Calculated properties

| Formula | Symmetry | System | Method | Work function [eV] |
|---|---|---|---|---|
| (100) beta-AlAu₂ surface | - | terminated by a half-occupied layer of Au, with a half-occupied layer of Au and Au beneath | r²SCAN | 4.82 |
| Ti2Ru3As2 | R3m | (10-11) surface, ending in Ti over Ru, As, Ru, Ti and Ru | r²SCAN | 3.27 |
| Zr2NbPd | P4/mmm | (001) surface, ending in Zr over Nb | r²SCAN | 3.27 |
| SrNb4O6 | P4/mmm | (100) surface, ending in SrNbO3 over Nb3O3 | r²SCAN | 1.95 |
| Sn4As3 | R-3m | (10-11) surface, ending in Sn over As and As | r²SCAN+rVV10 | 4.55 |
| EuCdSn | P63mc | (10-10) surface, ending in CdSn over CdSn | r²SCAN | 4.26 |
| BaIrSn3 | I4mm | (101) surface, ending in half a plane of Ba over Sn and Ir | r²SCAN | 2.83 |
| (110) monoclinic Zn₂Ba surface | C2/c | Ba-terminated, with Zn beneath | r²SCAN | 2.00 |